Simulation summary

Compound, Space group, Case, Method, Remark, Result, experiment
monoclinic PtSeTe, "P2₁/m, monoclinic", "neutral antisite Se on the Pt sublattice, 24-atom supercell, referenced to the pure elements", DFT-r2SCAN, doubtful: it includes the strain energy of another functional's geometry, E_f 1.98 eV, -
trigonal AlB₂P₃, "P3m1, trigonal", "neutral Al vacancy defect (site 1 of 2), supercell size: 36 atoms", DFT-PBEsol, -, density of electronic states g(E) within roughly 0.4 eV on either side of the Fermi level 0.106 states/eV per atom, -
hexagonal BP₂Ti₆ (10-10), "P-62m, hexagonal", 22.6 Å thick film, DFT-r2SCAN, -, mean nearest-neighbour (NN) spacing 2.450 Å; slab thickness between the outermost nuclei 21.23 Å; minimum atomic pair distance r_min 2.301 Å, -
Mn14FeCo, P4/mmm, "Cr substituting for Mn (site 1 of 5), 1 in 28", DFT-PBEsol, doubtful, density of electronic states g(E) within roughly 0.4 eV on either side of the Fermi level 1.302 states/eV per atom; near-EF spin polarization -4.92 %; total spin moment ms of the cell 0.145 μB; largest on-site spin moment 1.349 μB, -
monoclinic Hf₂S₈SnV, "P2/m, monoclinic", "freestanding sheet, 2 ML", rVV10, -, density of electronic states g(E) within roughly 0.2 eV on either side of the Fermi level 0.302 states/eV per atom; near-EF spin polarization 97.27 %; largest on-site spin moment 1.016 μB, -
rhombohedral Bi₃Pd₃Sb, "R-3, rhombohedral", "Au on the Bi site, 1 of 12 replaced", DFT-r2SCAN, -, density of electronic states g(E) within roughly 0.4 eV on either side of the Fermi level 0.440 states/eV per atom, -
cubic Br₆Cs₂Po, "Fm-3m, cubic", -, DFT-r2SCAN, -, unit-cell parameter a 11.16 Å, a = 10.99 Å (face-centered cubic)
monoclinic AuSbTe (110), "C2/c, monoclinic", 4.2 Å thick film, DFT-HSE06, -, theoretical minimum direct band gap 1.125 eV, -
tetragonal Ag₂Al₂Sr, "P4/nmm, tetragonal", -, SG4, doubtful: it includes the strain energy of another functional's geometry, heat of formation -0.23 eV/atom, -
tetragonal Hf₅N₄, "I4/m, tetragonal", -, PET-OMAD-S (machine-learned potential), -, volume per atom 12.6 Å³ per atom, -
orthorhombic AuCu₅Pt₆, "Immm, orthorhombic", -, DFT-PBEsol, -, B0 226 GPa, -
orthorhombic Al₆Mn, "Cmcm, orthorhombic", "Si on the Al site (site 2 of 3), Si doping level: 4.17%", DFT-HSE06, -, density of electronic states g(E) within roughly 0.4 eV on either side of the Fermi level 0.225 states/eV per atom, -
trigonal Co₄IrNi₃ (11-20), "P3m1, trigonal", 5.1 Å thick film, DFT-HSE06, doubtful: it includes the strain energy of another functional's geometry, γ_surf 2.08 J/m^2, -
cubic RhZn₇, "Fm-3m, cubic", "neutral Zn vacancy defect (next to 2 Rh and 10 Zn), Rh-rich case, periodic cell with 32 atoms", DFT (LDA), doubtful: it includes the strain energy of another functional's geometry, E_f 0.79 eV, -
cubic Cr₃Ru₄V, "Im-3m, cubic", -, DFT-r2SCAN, -, density of electronic states g(E) within roughly 0.4 eV on either side of the Fermi level 1.107 states/eV per atom; near-EF spin polarization 79.81 %; largest on-site spin moment 2.688 μB, -
rhombohedral F₆WZn, "R-3, rhombohedral", "Nb on the W site, 1 of 4 replaced", DFT-r2SCAN, -, density of electronic states g(E) within roughly 0.4 eV on either side of the Fermi level 0.995 states/eV per atom, -
ThSi2, P6/mmm, "(11-20) surface, 12.3 Å film", HISS, doubtful: it includes the strain energy of another functional's geometry, γ_surf 0.93 J/m^2, -
monoclinic ordered WSe₁.₅Te₀.₅, "Pm, monoclinic", "freestanding sheet, thickness 1 layer", r2SCAN+D3(BJ), -, theoretical minimum direct band gap 0.317 eV, -
monoclinic niobium pentaiodide, "P2₁/c, monoclinic", "Se on the I site (site 2 of 5), 1 of 20 replaced", SOGGA, doubtful: it includes the strain energy of another functional's geometry, ΔE_sub 1.12 eV, -
hexagonal ditantalum nitride, "P-31m, trigonal", "Ge on the Ta site, Ge doping level: 5.56%", DFT-r2SCAN, -, unit-cell parameter a 5.296 Å; lattice parameter c 4.937 Å; mean distance between the dopant and its 3 nearest neighbours 2.427 Å; per-atom volume change ΔV/V0 0.473 %, -
D019 AlLa₃ (0001), -, 5.4 Å thick film, WC, -, density of electronic states g(E) within roughly 0.2 eV on either side of the Fermi level 1.330 states/eV per atom, -
orthorhombic CsH₄Pd₂Rb₃, "Amm2, orthorhombic", -, DFT-PBEsol, -, theoretical VBM–CBM gap 0.97 eV, -
β-lithium orthotantalate, "C2/c, monoclinic", -, vdW-DF, doubtful: it includes the strain energy of another functional's geometry, heat of formation -2.70 eV/atom, -
α-nickel molybdate, -, "Zr on the Mo site (site 2 of 2), 1 of 4 replaced", r2SCAN+rVV10, -, total spin moment ms of the cell 6 μB; largest on-site spin moment 1.644 μB, -
monoclinic Al₂Pd₂Zn₃ (100), "C2/m, monoclinic", 8.7 Å thick film, BLYP, doubtful: it includes the strain energy of another functional's geometry, γ_surf 0.57 J/m^2, -
orthorhombic Cu₂MnSe₄Si, "Pmn2₁, orthorhombic", "Pd on the Cu site, 1 of 8 replaced", mBJ, -, total spin moment ms of the cell 19 μB; largest on-site spin moment 4.246 μB, -
V2Cu5Ni, P-4m2, -, SevenNet-l3i5 (machine-learned potential), -, volume per atom 12.3 Å³ per atom, -
triclinic PtS₄Se₄Sn₃, "P1, triclinic", "neutral S vacancy defect (site 2 of 4), 24-atom supercell, referenced to the pure elements", r2SCAN+D3(BJ), -, E_f 2.28 eV, -
CaMnGe2O7, C2, "neutral O vacancy (site 2 of 4), 33-atom cell, from the pure elements", r2SCAN+rVV10, -, E_f 3.73 eV, -
monoclinic AsGa₂In₅P₆, "Cm, monoclinic", "Cd on the In site (site 1 of 5), Cd doping level: 10%", DFT-r2SCAN, -, unit-cell parameter a 13.55 Å; b-axis lattice constant 4.081 Å; lattice parameter c 12.43 Å; mean distance between the dopant and its 4 nearest neighbours 2.569 Å; per-atom volume change ΔV/V0 -0.262 %, -
InGaTe3, C2, "(100) surface, 12.8 Å film", WC, -, EA 4.46 eV, -
hexagonal LiPSr, "P-6m2, hexagonal", "La on the Sr site, 1 of 8 replaced", DFT-HSE06, doubtful: it includes the strain energy of another functional's geometry, ΔE_sub -0.23 eV, -